{"formula": "Zn11(CN2)10(OH)F", "sg": "Imm2", "xc": "r²SCAN+rVV10", "mass density [g/cc]": 3.41, "decomposition energy (negative if stable) [meV per atom]": 21, "E_coh [eV per atom]": 4.79}
{"formula": "Sb2Br5Cl", "sg": "#1", "xc": "DFT-r2SCAN", "clamped-ion permittivity ε∞ computed with the r2SCAN functional": 4.22}
{"formula": "Bi3NaGe2As6O24", "sg": "#147", "xc": "DFT-HSE06", "theoretical band-gap energy [eV]": 4.24}
{"formula": "TiVC2", "sg": "P-3m1", "case": "spin-orbit: if heavy", "xc": "DFT-r2SCAN", "logarithmic average phonon frequency ω_log in r2SCAN, including any spin-orbit correction [meV]": 25.6, "intrinsic London penetration depth from r²SCAN, with any correction for spin-orbit coupling [nm]": 79, "intrinsic coherence length ξ0 (r²SCAN, SOC-corrected where applicable) [nm]": 17, "relative spread of the superconducting gap over the Fermi surface (r2SCAN, with any SOC correction) [%]": 81, "λ × mean-squared phonon energy from r2SCAN (SOC correction included, if any) [meV²]": 1259}
{"formula": "Mo2C8O2NCl2F2", "sg": "Amm2", "xc": "r²SCAN, from the optical spectrum", "ħω_p (Drude) [eV]": 3.67}
{"formula": "ThGe", "sg": "Fm-3m", "xc": "DFT-r2SCAN", "principal plasma energy ratio ħω_p,mid/ħω_p,max": 1, "solar absorptivity of a planar surface [%]": 52, "daylight transmittance at a film thickness of 10 nm [%]": 33, "plasmonic quality factor −ε1/ε2 at 633 nm": 0.00, "R(633 nm) [%]": 42, "ΔR between polarizations at 633 nm [points]": 0}
{"formula": "NiMg2O3", "sg": "#71", "case": "temperature: 300, grain: 20", "xc": "Boltzmann equation in r²SCAN+U", "remark": "without scattering by spins", "κl,avg (300 K, phonon BTE, r2SCAN+U) [W/m·K]": 32.52, "r2SCAN+U BTE phonon thermal conductivity κph in the direction of poorest heat conduction at 300 K [W/m·K]": 28.22, "lattice thermal conductivity anisotropy κ_max/κ_min at 300 K (r2SCAN+U, BTE)": 1.25, "mean phonon thermal conductivity κph at 300 K and 20 nm grain size calculated using r2SCAN with a Hubbard U correction [W/m·K]": 9.0}
{"formula": "Be5Co3B", "sg": "#189", "xc": "DFT-r2SCAN", "mass density [g/cc]": 5.30, "E_coh [eV per atom]": 4.58, "density of states at the Fermi energy [per eV per atom]": 0.272}